DFT results

At the r2SCAN meta-GGA level, the full-Heusler Co2FeAl (110) surface shows a surface energy of 2.5 J/m2.
At the r2SCAN meta-GGA level, K2Na3SiP3 in Pnma shows a density of 1.95 g/cm³, an energy above competing phases of -10 meV/atom and a cohesive energy of 2.76 eV/atom.
At the spin-polarised G0W0 from r2SCAN (with PBEsol+U's spin-orbit coupling added) level, MnO2 (manganese(IV) oxide) in I4/m (start: r²SCAN) shows a band gap by G0W0 from r2SCAN with spin-orbit coupling of 2.21 eV, a splitting of the conduction edge between the spins by G0W0 from r2SCAN with spin-orbit coupling of 0.00 eV and a margin from the conduction edge up to the lowest empty d level by G0W0 from r2SCAN with spin-orbit coupling of 0.00 eV.
According to Boltzmann equation in r2SCAN+rVV10, with Hg's mass set to 112.4, MgHgTe2 in P-4m2 (temperature: 300, mass of: Hg, mass: 112.4) has a mean lattice thermal conductivity at 300 K by the Boltzmann equation in r2SCAN, with one element's mass changed of 1.46 W/(m K), a lattice thermal conductivity in its best direction at 300 K by the Boltzmann equation in r2SCAN, with one element's mass changed of 1.57 W/(m K), a lattice thermal conductivity in its worst direction at 300 K by the Boltzmann equation in r2SCAN, with one element's mass changed of 1.25 W/(m K), a ratio of the best direction's lattice thermal conductivity to the worst's at 300 K by the Boltzmann equation in r2SCAN, with one element's mass changed of 1.26, a mean lattice thermal conductivity with one isotope of each element at 300 K by the Boltzmann equation in r2SCAN, with one element's mass changed of 1.48 W/(m K) and a mean width of the phonons, as a share of their frequency, at 300 K by the Boltzmann equation in r2SCAN, with one element's mass changed of 4.01 %.
At the HSE06 hybrid DFT level, BaP2 in P21/c shows a calculated least direct gap of 1.15 eV.
At the Meep, on r2SCAN level, Sr2RhO3 in Immm (gap: own) shows a mask's difference in best focus between two pitches of 7.7 nm and a contrast of the mask's dense lines of 99.7 %.
At the Boltzmann equation in r2SCAN level, MgZr2O5 in Cmcm shows a share of the lattice thermal conductivity that is tunnelling between modes at 300 K by the Boltzmann equation in r2SCAN of 4.74 %, a ratio of the best direction's lattice thermal conductivity to the worst's at 300 K by the Boltzmann equation in r2SCAN of 1.27, a lattice thermal conductivity in its worst direction at 300 K by the Boltzmann equation in r2SCAN of 8.12 W/(m K), a mean width of the phonons, as a share of their frequency, at 300 K by the Boltzmann equation in r2SCAN of 2.60 % and a mean lattice thermal conductivity in r2SCAN at 300 K of 9.52 W/(m K).
According to anisotropic Eliashberg theory in r2SCAN, Zr8C3O2 in C2/m has a superconducting temperature by anisotropic Eliashberg theory in r2SCAN of 2.2 K.